compound; case; theory; result
h-BN-like ZnO with 41.7% Ca substitution on the cation sublattice, layers constrained to be planar; zero pressure, one Zn₂₈Ca₂₀O₄₈ SQS; r2SCAN+rVV10; "effective coordination number of Zn 4.1; mean bond length of Zn 2.036 Å; effective coordination number of Ca 4.8; mean bond length of Ca 2.255 Å; effective coordination number of O 4.1; mean bond length of O 2.110 Å"
rocksalt-structured ZnO with substitutional Sn (2.08% of cation sites) and charge-compensating cation vacancies (2.08% of cation sites); zero pressure, one Zn₄₆SnO₄₈ SQS; r2SCAN+rVV10; "effective coordination number of Zn 5.9; mean bond length of Zn 2.126 Å; effective coordination number of Sn 6.0; mean bond length of Sn 2.057 Å; effective coordination number of O 5.8; mean bond length of O 2.125 Å"